First-principles data

We ran DFT (LDA) on CsBiF4 [R-3m] (at 1.5 GPa) and found that its direction-averaged hole mass m_h (harmonic mean) is 1.633 m₀.

We ran PET-MAD-S 1.6 (machine-learned potential) on ordered Cd0.5Zn0.5Te [P3m1] (+1.5% uniaxial strain along [11-20]) and found that its min. optical phonon freq. at Γ (imag. as negative) is 34.76 cm⁻¹.

We ran DFT (PBEsol) on In5ScN6 [P31m] (on the lattice of In5AlN6) and found that its Hill-averaged shear modulus G_H is 46.20 GPa, its Young's modulus (Voigt–Reuss–Hill average) is 127.2 GPa, its C11 is 240.2 GPa, its C12 is 149.1 GPa and its C13 is 133.2 GPa.

When HfZrVTe6 [P3m1] (+1.5% uniaxial strain along [1-100]) is calculated with DFT (LDA), the calculated band gap is 0.0 eV.

We ran DFT (LDA) on WVS3Se [P3m1] (+3% uniaxial strain along [11-20]) and found that its N(E) within ~0.2 eV of E_F is 0.449 states/eV per atom, its spin polarisation near the Fermi level is -14.53 % and its largest atomic spin magnetic moment is 0.461 Bohr magnetons.

We ran DFT (PBEsol) on KLiMnS2 [I-4m2] (remark: not the ground state) and found that its Hill-averaged shear modulus G_H is 14.62 GPa, its Young's modulus (Voigt–Reuss–Hill average) is 37.75 GPa, its C11 is 71.54 GPa, its C12 is 13.17 GPa, its C13 is 14.60 GPa and its C33 is 47.50 GPa.

When Ti3VO8 [P-4m2] (+1.5% uniaxial strain along [001]) is calculated with DFT (PBE), the lattice parameter a is 3.771 Å, the lattice constant c is 9.775 Å, the D_calc is 3.853 g/cm^3, the mean distance to the closest neighbouring atom is 1.935 Å, the minimum first-shell distance around O is 1.922 Å and the first-shell O bond distance (max.) is 2.037 Å.

When wurtzite magnesium telluride (+1% biaxial strain in the (0001) plane, other dimensions held) is calculated with DFT (PBE), the m_e* is 0.17 m₀.